GaIr₂Sr₂Ge [P4mm] by DFT-PBEsol -> volume per atom 22.7 Å^3/atom
FeHf₆As₂ [P-62m] by r2SCAN+rVV10 -> volume per atom 18.4 Å^3/atom
HgSnS₂ [R-3m] by DFT-r2SCAN -> volume per atom 26.5 Å^3/atom
In₄Cu₂Au [P-1] by DFT-PBEsol -> volume per atom 19.7 Å^3/atom
HfBe₂ [P6/mmm] by MACE-MPA-0 (machine-learned potential) -> volume per atom 13.2 Å^3/atom
Zn₆Se₅Te [P31m] by DFT-r2SCAN -> volume per atom 23.6 Å^3/atom
ordered ZrIBr₀.₇₅Cl₀.₂₅ [P1] by rVV10 -> volume per atom 29.9 Å^3/atom
W₂NbS₅Te [Cm] by r2SCAN+D3(BJ) -> volume per atom 19.7 Å^3/atom